Formula  Space group  Theory  Result
Pt3AlSi5 (platinum aluminum silicide)  C2/c  r²SCAN  absorption cross section per unit volume of a small sphere in water from 400 to 700 nm 18 μm²/μm³; absorption cross section per unit volume of a small sphere in water from 700 to 1350 nm 8.4 μm²/μm³
intermetallic Pt8In2Bi  P4/mmm  r²SCAN  magnitude of CQ(Bi) 116 MHz; highest-frequency Bi NQR line 19.3 MHz
Sb4O4(SO4)(OH)2  Pca21  r²SCAN  energy offset between the first and second valence bands 0.00 eV
SrTi(AsO4)2  C2/m  r²SCAN  modulus of rigidity (G) 44.5 GPa; Young's modulus E 108 GPa; Poisson ratio (ν) 0.22; density 4.13 g/cm^3; modulus of hydrostatic compression 54.2 GPa; AU 1.0